As measured, Zr (hcp, P63/mmc) has a bulk modulus of 89.8 GPa (polycrystal, 298 K). With r2SCAN, we obtain for Zr (space group Fm3̄m) a bulk modulus of 90 GPa. Calculations on InGaAl2Sb4 (space group P-4m2) with PW91 yield a CBM effective mass of 0.03 m_e.